Calculated properties

formula	symmetry	case	theory	remark	result
ErPd3S4	Pm-3n	neutral Pd interstitial, 32-atom cell	DFT (PBEsol)	-	density of states N(E) averaged over approximately EF ± 0.4 eV 0.744 states/eV per atom; electron spin polarization in an energy window around EF -68.03 %; total spin magnetic moment of the cell 10.09 μ_B; max. atomic spin moment ms 2.534 μ_B
Ru₂As₃P	Pm	-	r2SCAN meta-GGA	-	unit-cell parameter a 5.360 Å; lattice parameter b 2.973 Å; lattice parameter c 6.130 Å
Fe₄Co₄Si₃Ge	Pm	-	PBEsol+DMFT	-	largest long-lived d-shell local moment in the paramagnetic state 1.773 μ_B; highest instantaneous on-site magnetic moment of the d electrons 2.282 μ_B; quasiparticle mass renormalisation 2.917
VFeMnGeN	Fmmm	-	SevenNet-0 (machine-learned potential)	-	V/N 11.2 A^3/atom
SrCu	P63/mmc	Pt substituting for Cu (site 2 of 2), 1 in 16	r2SCAN meta-GGA	doubtful	substitution energy E_sub -1.80 eV
La₃RhPt₂In₃	P6̄2m	(101̄0) surface, t_film = 6.6 Å	r2SCAN meta-GGA	-	calculated bandgap 0.00 eV
Ga₅Al₃P₂As₆	Pm	neutral aluminum vacancy (site 1 of 3), 32-atom supercell, referenced to the pure elements	r2SCAN meta-GGA	doubtful	defect formation enthalpy ΔHf 4.25 eV
Mg₁₄YSn	Amm2	silver at the magnesium position (site 4 of 7), 1 of 42 replaced	DFT (PBEsol)	-	substitution energy E_sub -0.37 eV
In₄Ga₄SSe₇	P1	neutral selenium vacancy (site 7 of 7), 32-atom supercell, referenced to the pure elements	DFT-LDA	doubtful: it includes the strain energy of another functional's geometry	defect formation enthalpy ΔHf 2.28 eV
antifluorite Mg₂C	-	(111) surface, t_film = 9.4 Å	DFT (PBEsol)	-	EA 2.38 eV
YCoGe₂	Cmcm	(001) surface, t_film = 6.1 Å	DFT (PBEsol)	-	specific surface energy 1.35 J m⁻²
Ta₃Mo₃Si₈	Amm2	-	r2SCAN meta-GGA	-	density of states N(E) averaged over approximately EF ± 0.4 eV 0.299 states/eV per atom; excess enthalpy over a mechanical mixture of I4/mmm Mo₃Si₄ and I4/mmm Ta₃Si₄ 4.982 meV per atom
NaHf₂ZrO₆	Cm	-	r2SCAN meta-GGA	-	average distance from Zr to its 6 nearest neighbors 2.183 Å; average distance from Hf to its 6 nearest neighbors 2.101 Å
SnZnSeTe	Cm	antimony at the selenium position, 1 of 9 replaced	SG4	doubtful: it includes the strain energy of another functional's geometry	substitution energy E_sub 1.23 eV
MgZrRh	Pnma	copper at the rhodium position, 1 of 8 replaced	r2SCAN meta-GGA	-	density of states N(E) averaged over approximately EF ± 0.4 eV 0.585 states/eV per atom
NaCl-type GaTe	-	nitrogen at the tellurium position, 1 of 16 replaced	DFT (PBEsol)	-	density of states N(E) averaged over approximately EF ± 0.4 eV 0.374 states/eV per atom
FeTi₂Si₂	P4/mbm	-	r2SCAN meta-GGA	-	V/N 14.0 A^3/atom
Ta₂W₃Mo₂	R3̄m	(0001) surface, t_film = 12.9 Å	r2SCAN meta-GGA	-	electron work function 4.06 eV
Ti3Sn	Cmcm	(010) surface, 15.6 Å film	HSE06 hybrid DFT	-	calculated bandgap 0.00 eV
TaMn₂Cr₃	Amm2	-	PET-OMat-S (machine-learned potential)	-	E_form 0.00 eV atom⁻¹
Ag₂GeSSe₂	Cmc2₁	(100) surface, t_film = 12.1 Å	r2SCAN meta-GGA	-	specific surface energy 0.13 J m⁻²
LuBi₂O₄At	P4/mmm	lead at the bismuth position, 1 of 8 replaced	BEEF-vdW	doubtful	total spin magnetic moment of the cell 0.332 μ_B; max. atomic spin moment ms 0.077 μ_B
MgGa2SnN4	I-42m	In substituting for Sn, 1 in 4	DFT (PBEsol)	-	calculated occupied-unoccupied gap 0.000 eV
SrPtCuAl5	Imm2	neutral Al-on-Pt antisite, 32-atom cell	r2SCAN meta-GGA	-	mean outward displacement of first-shell atoms from the defect site 0.065 Å; maximum host-atom displacement Δr_max 0.119 Å